Calculated properties

Task: estimate the r²SCAN ΔSCF on r²SCAN+rVV10 geometries result for an O atom (in C4H13N2O3Si; bonded to O and C) of the adsorbed product of the step O-SiH(NMe2)2* + O3 → O-SiH(NMe2)(NMeCH2-OOOH)* (earlier: SiH(NMe2)3 binds at O-H and loses NMe2 as HNMe2) on α-cristobalite SiO2(101) with 4.9 single silanols per nm² (coverage 0.61 per nm²) (remark: not checked against measurements; the product may have lower forms; less sure, as electrons probably drifted into a level that the hole pulls down).
Answer: O 1s BE shift (reference: O attached to O in O3 vapor) -2.85 eV and final-state relaxation contribution to the O 1s chemical shift referenced to O bonded to O in the free O3 molecule -1.78 eV

Task: estimate the r²SCAN+rVV10 result for a free-standing (011) film of 8 cation layers cut from polar orthorhombic (Pca21) Hf0.5Zr0.5O2 (polar axis c, Hf and Zr in alternate planes, at -1.5% biaxial strain, bare) (remark: not checked against measurements; it may have no barrier to the lower form; only metastable).
Answer: ⟨q_Bader⟩ of cations in cation layer 7 (numbered from the surface that P points to) 2.64 e and ⟨q_Bader⟩ of cations in cation layer 8 (numbered from the surface that P points to) 2.61 e

Task: estimate the r²SCAN result for V2AlC [No. 194] (MAX phase, tensile loading along [0001] under uniaxial-stress conditions).
Answer: separation of the vanadium–aluminum neighbours most extended by the load at 0% applied tensile strain 2.723 Å, separation of the vanadium–aluminum neighbours most extended by the load at 1% applied tensile strain 2.740 Å, separation of the vanadium–aluminum neighbours most extended by the load at 2.5% applied tensile strain 2.767 Å, separation of the vanadium–aluminum neighbours most extended by the load at 5% applied tensile strain 2.815 Å, separation of the vanadium–aluminum neighbours most extended by the load at 7.5% applied tensile strain 2.867 Å and separation of the vanadium–aluminum neighbours most extended by the load at 10% applied tensile strain 2.923 Å

Q: What does r²SCAN give for an O atom (bonded to 3 In and 1 Ga; 2.96 Å from the defect) at an O vacancy holding one H (charge -1; as H on metal; the missing O was bonded to 2 In and 1 Zn; nearest metals In at 1.8 Å, In at 1.9 Å, Zn at 2.2 Å, Ga at 3.3 Å and Zn at 3.5 Å) in amorphous phase of InGaZnO4 (3 K/ps quench) (remark: such values missed their lab check; a learned potential made the glass; it may ionize in a larger cell; metals trap two of the electrons, and in HSE06 such forms are almost never as stable as charge +1)?
A: The electric quadrupole coupling constant C_Q of the O-17 nucleus is -1.82 MHz and the ηQ is 0.77.